| compound | space group | system | method | remark | result |
|---|---|---|---|---|---|
| Ruddlesden-Popper Ba2ZrO4 | I4/mmm | Zr on Ba's site, in the growth that favours it most | r²SCAN with HSE06 band edges | further charges may be stable | defect formation energy ΔHD,q (q = +2, EF = EV) -4.87 eV; defect formation energy ΔHD,q (q = +1, EF = EV) -0.60 eV; defect formation energy ΔHD,q (q = 0, EF = EV) 3.88 eV |
| hafnon (HfO4Si) | - | Al replacing Si adjacent to a Si-on-Hf antisite (Al(Si)–Si(Hf)) | HSE06 | Al_Si–Si_Hf can rearrange into a lower defect | net spin moment at charge 0 1 Bohr magnetons; net spin moment at charge -1 0 Bohr magnetons; net spin moment at charge -2 1 Bohr magnetons; net spin moment at charge -3 0 Bohr magnetons |
| half-Heusler BiPdYb(111) surface | - | top layer Yb, then Pd and, on the other side, top layer Bi, then Pd | r²SCAN+rVV10 | - | mean surface energy γ 1.27 J m⁻²; azimuthally averaged mean surface stress (tensile > 0) -0.1 N/m |
| BiSe2 | C2/m, #12 | - | r²SCAN+rVV10 | - | single-layer ionisation potential 5.62 eV; electron affinity EEA of the free-standing monolayer 4.16 eV; out-of-plane distance between a layer's outermost nuclei 3.35 Å; basal spacing of the crystal 4.79 Å; shortest distance between atoms in adjacent layers 3.41 Å |
| KP3Si2 | C2/c, #15 | - | r²SCAN with HSE06 band edges | only lower bounds | p-type doping limit above the VBM -0.19 eV; n-type doping limit below the CBM -0.61 eV |
| G-phase Ni16Si7Ti6 | - | dilute Fe dopant | r²SCAN | it replaces Ti | solution energy E_sol at solute saturation 0.39 eV; ΔV -2.1 Å³ per solute atom; magnetic moment m of the solute 3.3 Bohr magnetons |
| Gd8O8Sn3 | C2/m, #12 | - | r²SCAN | - | N(EF) with SOC 0.06 per eV per atom |
| Mg5ZnO6 | C2/m | F on O's site, site 8j at 0.25 0.17 0.25 | r²SCAN with HSE06 band edges | further charges may be stable | number of unpaired spins in charge state +1 0.00; number of unpaired spins in charge state 0 1 |